Computed values

SiClCH3 adsorbed on the Ru (0001) facet by rev-vdW-DF2 -> shortest bond from adsorbate Si to surface Ru 2.36 Å, shortest bond from adsorbate Cl to surface Ru 2.49 Å, C-H bond length within the adsorbate 1.10 Å, C-Si bond length within the adsorbate 1.88 Å, Si-Cl bond length within the adsorbate 2.28 Å